Task: estimate the r2SCAN+DMFT at 600 K with no U on the anions result for epsilon-Ti2N.
Answer: weight of the conductivity under 0.5 eV by DMFT, as a share of the bands' 93 %, daylight transmittance of a metal's 10 nm film by DMFT 25 %, solar absorptance of a flat surface by DMFT 46.7 %, absorption coefficient at 5000 nm by DMFT 34.3 per μm, reflectance at 5000 nm by DMFT 90 % and paramagnet's gap in DMFT's optics 0.0 eV

Q: What does HSE give for Na2ZnPtO4 [P2/m]?
A: The lattice thermal conductivity in its best direction at 300 K by the Boltzmann equation in HSE06 is 15.16 W/(m K) and the rise in the lattice thermal conductivity in HSE06 at 300 K with one isotope of each element is 1.1 %.